Computed values

SCAN+rVV10 run on AuCuFe2O4 [P-6m2], -1.2% biaxial strain in the (0001) plane finished: atomic volume = 11.4 A^3/atom
MS-PBEl run on MoCl₃ [Pm3̄m, cubic] finished: average DOS within approximately ±0.2 eV of the Fermi level = 1.186 states/eV per atom, average band velocity magnitude at EF = 3.471 10⁵ m/s
r²SCAN run on Zr₃CN₂ [P3̄m1, trigonal] finished: mass density = 6.991 g/cm^3, mean nearest-neighbour (NN) spacing = 2.300 Å, lattice parameter a = 3.218 Å, unit-cell parameter c = 16.61 Å
r²SCAN run on LaNiO₆Br [P312, trigonal] (remark: not the ground state) finished: bulk modulus = 140 GPa
rMS-RPBEl run on PbAs₂O₆ [P3̄1m, trigonal], keeping the PbV₂O₆ lattice finished: electron effective mass = 0.36 m_0
HLE16 run on ScAl₂N₃ [Amm2, orthorhombic] finished: computed minimum direct energy gap = 2.981 eV
PET-OMat-S (machine-learned potential) run on Ir3P2 [P-4m2] finished: ΔHf = -0.35 eV/atom
r2SCAN+rVV10 run on β-SnSe, at 2 GPa finished: distance from selenium to the furthest atom in its first coordination sphere = 2.970 Å, volume change = -4.673 %
HSE run on MgSnPBi [I2₁2₁2₁, orthorhombic] finished: computed Eg = 0.47 eV
GGA-PBEsol run on LaCoGeN [P4/nmm, tetragonal] finished: atomic volume = 15.5 A^3/atom
TM run on Ti₂NbCrC₃ [Cm, monoclinic] finished: average DOS within approximately ±0.2 eV of the Fermi level = 0.533 states/eV per atom
MS1 run on AgIn [P6/mmm] finished: average DOS within approximately ±0.2 eV of the Fermi level = 0.335 states/eV per atom